First-principles data

- [Pd(C10H12N2O8)]²⁻ anion in water, square planar, singlet, ligand bound by 2 amine N and 2 carboxyl O; ligand, in any protonation state: ethylenediaminetetraacetate: B3LYP-D4/C-PCM with no outer waters shortest interatomic distance from Pd to the ligand's amine N 2.035 Å, longest bond length from Pd to the ligand's amine N 2.041 Å, shortest Pd–O bond distance to the ligand's carboxyl O 2.049 Å, maximum Pd–O(carboxyl) bond distance 2.068 Å